Calculated properties

We ran PET-OMat-S (machine-learned potential) on Mn6PtNi5 (P2/m) (-1.2% biaxial strain in the (010) plane) and found that its cell volume per atom is 12.8 Å³/atom.
When ZnPbSSe (Pmm2, #25) is calculated with GGA-PBE (remark: doubtful: the gap is so narrow that the bands may be crossed or inverted), the calculated minimum direct band gap is 0.489 eV.
When InNiCo<sub>2</sub> (I4/mmm, #139) ((001)-plane biaxial strain: +2.4%, cell clamped out of plane) is calculated with PET-OMat-S (machine-learned potential), the energy relative to the unstrained structure is 15.00 meV/atom and the average in-plane stress (σ<sub>xx</sub> + σ<sub>yy</sub>)/2 (tensile > 0) is 7.208 GPa.
We ran SCAN on VTiSi2 (Pmmm) (on the lattice of HfTiSi2) and found that its calculated band gap E<sub>g</sub> is 0.00 eV.
We ran Stillinger-Weber (force field) on a 2D form of MoSe<sub>2</sub> (+2.4% in-plane uniaxial strain perpendicular to the shortest lattice vector, other dimensions fixed) and found that its lowest zone-centre optic mode frequency (negative when imaginary) is 166.2 1/cm.
When Mo<sub>6</sub>C<sub>5</sub> (C2/m, #12) is calculated with r²SCAN, the cell volume per atom is 11.4 Å³/atom.
When VTiO<sub>4</sub> (Cmmm, #65) ((100) plane strained biaxially by +1.2%) is calculated with GGA-PBEsol, the largest V–ligand distance in the first coordination shell is 1.932 Å and the (100) out-of-plane strain is -0.440 %.
When SnPb<sub>6</sub>S<sub>7</sub> (R-3, #148) (uniaxial strain ε = -2% along [11-20]) is calculated with GGA-PBE, the cell volume per atom is 27.1 Å³/atom.
When Sc3GaN4 (Pmmm) is calculated with PET-OMat-S (machine-learned potential), the cell volume per atom is 11.2 Å³/atom.
When HfTi<sub>2</sub>SrO<sub>6</sub> (R32, #155) is calculated with GGA-PBEsol, the cell volume per atom is 11.4 Å³/atom.
When LaH2F (P6/mmm) (+2% uniaxial strain along [11-20]) is calculated with GGA-PBEsol, the energy relative to the unstrained structure is 1.831 meV/atom and the uniaxial stress σ (positive in tension) is 1.915 GPa.
When Ti<sub>2</sub>Zr<sub>2</sub>HfN<sub>5</sub> (R3m, #160) ((0001) plane strained biaxially by -0.75%) is calculated with GGA-PBEsol, the cell volume per atom is 10.6 Å³/atom.
When CuNiCo<sub>2</sub> (P-6m2, #187) is calculated with EAM (force field), the elastic stiffness constant C<sub>44</sub> is 53.91 GPa, the Poisson's ratio (Hill) is 0.316, the v<sub>L</sub> (polycrystal) is 5.268 km/s, the S-wave velocity of the polycrystalline material is 2.730 km/s and the θ<sub>D</sub> from the mean sound velocity is 405.8 K.
We ran optB88-vdW on Ti4Cr2CN (P-3m1) and found that its electronic density of states near the Fermi level (within about 0.2 eV) is 0.631 states/eV per atom, its DOS spin polarization near E<sub>F</sub> is 2.25 % and its maximum local spin moment is 2.259 μ_B.
When Ge<sub>3</sub>Si<sub>3</sub>N<sub>8</sub> (R-3m, #166) ((0001) plane strained biaxially by +0.5%) is calculated with GGA-PBE, the hole effective mass (harmonic mean over directions) is 0.840 m0, the energy relative to the unstrained structure is 0.732 meV/atom and the average in-plane stress (σ<sub>xx</sub> + σ<sub>yy</sub>)/2 (tensile > 0) is 3.209 GPa.
When GeSi<sub>6</sub>C<sub>7</sub> (I-4m2, #119) ((100) plane strained biaxially by -2%) is calculated with MACE-MPA-0+D3(BJ) (machine-learned potential), the energy relative to the unstrained structure is 14.10 meV/atom and the average in-plane stress (σ<sub>xx</sub> + σ<sub>yy</sub>)/2 (tensile > 0) is -10.99 GPa.